Computed values

PBE run on ReRh, (110)-oriented film, thickness ≈ 10 Å, indexed as {100} in the underlying cubic cell, Cu substituted for the outermost Rh finished: work function φ = 4.6 eV
BLYP+D3 run on (110)-oriented B1 ZnO surface, 7.7 Å thick layer finished: work function φ = 4.6 eV; vs measured: ZnO (wurtzite, P63mc): work function = 4.5 eV (nominal, varies with doping and surface)
PBE run on (100)-oriented HfTiSi2 surface [Pmn21, orthorhombic], 7.4 Å thick layer finished: work function φ = 3.8 eV
PBEsol run on PtNi3, (111)-oriented film, around 8 Å in thickness finished: work function φ = 5.3 eV